1. A15 Mo3Pt (space group Pm-3n), Al substituting for Pt, 1 in 8: PET-MAD-S 1.6 (machine-learned potential) substitution energy -0.98 eV